Simulation summary

Ba2 Fe1 O5 Sc1 in Imma by PBE+U -> calculated lowest unoccupied minus highest occupied band energy on the Brillouin-zone sampling grid (can exceed the band gap, 0 if smaller than 0.1 eV) 2.66 eV
As2 Hg1 K4 in R-3m by PBE+D3 -> electron band mass 0.25 m₀
TiN in F-43m by revPBE -> formation enthalpy -1.51 eV/atom; vs experiment: TiN (NaCl type, Fm-3m): formation enthalpy = -336 kJ/mol (298 K)
K1 La1 O6 Sn2 in P4/mmm, shear strain of +6.75% between the [110] and [001] directions by PBEsol -> mean NN distance 2.177 Å, shortest Sn nearest-neighbour distance 2.010 Å, longest Sn–neighbour distance in the first coordination sphere 2.072 Å
Hg1 S2 Se2 Zn3 in P3m1 by r2SCAN (remark: without LO-TO splitting) -> highest optical phonon frequency at Γ 335 cm-1
InMnO3 in P63/mmc by PBEsol (remark: not the ground state) -> cell volume per atom 11.5 Å3/atom
Hg7 Pd1 in Pmm2, lattice fixed to that of PdAg7 by PBEsol -> mean NN distance 2.784 Å, mean distance d_avg of the 12 nearest atoms from the Hg site 2.858 Å
Ge1 O4 Zn3 in R3m by LDA -> calculated band gap 0.18 eV
4H-ZnS in P63mc by PET-OMat-S (machine-learned potential) -> energy relative to the P3m1 phase 0.67 meV/atom
Al1 Cu2 Ga1 O4 in Imm2, (001) plane strained biaxially by +0.5% by r2SCAN -> unit-cell edge length a 2.921 Å, b-axis lattice constant 22.89 Å, c 5.033 Å, mass per unit volume 5.682 g/cm³, mean NN distance 1.888 Å, shortest Cu nearest-neighbour distance 1.866 Å
Al1 B2 N3 in Amm2, at p = 2 GPa by PBE+D3(BJ) -> calculated band gap 2.03 eV
W3S8 in Cmmm by PBE -> average DOS within approximately ±0.4 eV of the Fermi level 0.525 states/eV per atom
hexagonal Ni2P by PBEsol -> average DOS within approximately ±0.2 eV of the Fermi level 0.639 states/eV per atom
InGaS3 in R-3 by MACE-MPA-0 (machine-learned potential) (remark: without LO-TO splitting) -> highest optical phonon frequency at Γ 320 cm-1
As1 In4 P3 in Cm by MACE-MPA-0 (machine-learned potential) -> cell volume per atom 27.3 Å3/atom
Sc2Al2As3N in I4/mmm by PBEsol -> calculated band gap 0.00 eV
As1 Cr11 Mn1 P6 in Pm by PBE -> net magnetization 0.57 Bohr magnetons per atom
GeSi5N8 in Pm, +1.2% biaxial strain in the (010) plane by PET-OMat-S+D3(BJ) (machine-learned potential) -> cell volume per atom 11.0 Å3/atom
In3 P1 Sb2 in I4/mmm, ε_[100] = +1.6%, uniaxial by r2SCAN+D3(BJ) -> average DOS within approximately ±0.2 eV of the Fermi level 0.557 states/eV per atom
Na4CrAuO5 in Cmcm by PBE+U -> formation enthalpy -1.63 eV/atom
Ga2 Y1 in P6/mmm, ε_[0001] = +3%, uniaxial by r2SCAN -> strain averaged over the two transverse directions -0.320 %
fluorite-type PtAl2 by r2SCAN -> average DOS within approximately ±0.2 eV of the Fermi level 0.376 states/eV per atom, mean carrier speed at the Fermi energy 10.34 10⁵ m/s, melting temperature 1809 K; vs experiment: melting point = 1406 °C (incongruent)
Fe5 Pt1 in Cmmm by PBE -> formation enthalpy -0.06 eV/atom
WMoS4, sheet by PBE -> unit-cell edge length a 3.185 Å, b-axis lattice constant 11.03 Å, mean NN distance 2.414 Å, distance between the outermost atomic planes 3.143 Å
Mg2 Sc1 Ta1 in Pmm2, (001) plane strained biaxially by -1% by PBEsol -> longest Ta–neighbour distance in the first coordination sphere 3.135 Å, strain perpendicular to the (001) plane 1.326 %
Al2 La1 O6 Sc1 in P4/mmm by MACE-MPA-0 (machine-learned potential) -> formation enthalpy -3.23 eV/atom
N7 Nb1 Ti6 in R-3m by PET-MAD-S 1.6 (machine-learned potential) -> stiffness matrix element C44 185.8 GPa
Co1 Fe9 Pt2 in P4/mmm by EAM (force field) -> cell volume per atom 11.5 Å3/atom
Ge2 Si1 in Imm2, at p = 8 GPa by GFN1-xTB (tight binding) -> wavenumber of the lowest-lying optical phonon at the Brillouin zone centre (negative if imaginary) 53.61 cm-1
YSn2Pb in P4/mmm by LDA -> incompressibility 66 GPa
GeSi3C3Sn in C2 by PBEsol (remark: doubtful: the k-points may have missed a band edge, or a crossing of bands) -> calculated band gap 0.20 eV
Ge2 Hf1 Ti1 in Amm2, (001) plane strained biaxially by +3% by PBEsol -> cell volume per atom 17.2 Å3/atom